First-principles data

According to SevenNet-l3i5 (machine-learned potential), LuTaO4 in P-4m2 has a lowest Γ-point phonon frequency excluding acoustic modes (imaginary reported as negative) of -158.0 cm-1.
At the DFT-r2SCAN level, RuIr2NbO8 in Cmm2 (remark: doubtful: it includes the strain energy of another functional's geometry) shows a formation energy from the elements of -1.5 eV atom⁻¹.
According to DFT-PBEsol, VMo4Si10 in I4/mmm has a cell volume per atom of 13 Å^3/atom.
According to PBE+D3(BJ), InTaS2Se2 in Pm (+1% biaxial strain in the (100) plane) (remark: without LO-TO splitting) has a highest phonon wavenumber at q = 0 (without LO–TO splitting) of 326 cm-1.